First-principles data

| compound | symmetry | method | remark | formation energy [eV atom⁻¹] |
|---|---|---|---|---|
| Sc4Ir7Co | C2/m | DFT-r2SCAN | doubtful: it includes the strain energy of another functional's geometry | -0.76 |
| HfTa₃Si₄ | Pmmm, No. 47 | DFT-PBE | doubtful: it includes the strain energy of another functional's geometry | -0.27 |